Simulation summary

[r2SCAN+rVV10] bis(hexafluoroacetylacetonato)copper adsorbed on bare Cu(111), 0.67 intact molecules per nm² (remark: partly dissociated, with a bond stretched by over 18%): d(Cu_ads–Cu_surf), shortest = 2.37 angstrom, shortest O_ads–Cu_surf bond distance = 2.02 angstrom, largest change in Cu-O bond length on adsorption = 2.561 angstrom, largest change in C-F bond length on adsorption = 0.016 angstrom, largest change in C-C bond length on adsorption = 0.015 angstrom